Computed values

r²SCAN predicts that Si2CGe (I-42d) (+2% biaxial strain in the (001) plane) has a m_h* (harmonic average over directions) of 0.408 m0 and a half-trace of the in-plane stress tensor (compression negative) of 4.814 GPa.
WC predicts that orthorhombic ScSbO4 (Cmmm, No. 65) (+5.4% shear strain between [001] and [010]) has a m_h* (harmonic average over directions) of 1.656 m0.
vdW-DF-cx gives w-BN (P63mc) (-1.6% biaxial strain in the (11-20) plane) a m_h* (harmonic average over directions) of 0.692 m0, a strain energy E_s of 10.23 meV per atom and a half-trace of the in-plane stress tensor (compression negative) of -17.63 GPa.
PBEsol+D3(BJ) predicts that GaAlP2 (Cm) (+1.2% uniaxial strain along [010]) has a m_h* (harmonic average over directions) of 0.351 m0.